{"compound": "triclinic Mn₈VNb₃", "space_group": "P1", "method": "r²SCAN", "formation energy [eV per atom]": 0.00}
{"compound": "orthorhombic Sn₄Rh₅Sr₂", "space_group": "Fmmm", "method": "r²SCAN", "states at Fermi level with spin-orbit coupling [per eV per atom]": 0.47}
{"compound": "trigonal VScCsBr₆", "space_group": "P312", "method": "r2SCAN+U+rVV10 shifted to the HSE06 gap", "onset of direct absorption at 1 per μm [eV]": 3.30, "calculated onset above band gap [eV]": 0.08, "onset of direct absorption at 10 per μm [eV]": 3.40, "direct absorption at 589 nm [per μm]": 0.00, "efficiency of an ideal solar cell 0.5 μm thick by direct absorption [%]": 1.3}
{"compound": "triclinic VInNa₂Cl₆", "space_group": "P1", "method": "r2SCAN+U+rVV10", "mean Bader basin volume (Na) [Å³]": 9.2, "mean Bader basin volume (In) [Å³]": 29.9, "mean Bader basin volume (V) [Å³]": 9.5, "mean Bader basin volume (Cl) [Å³]": 32.1}